DFT (r2SCAN) gives Cu₂O(101) (Imma) (top layer half a plane of Cu, then Cu₃O₂) a specific surface energy of 0.4 J m⁻².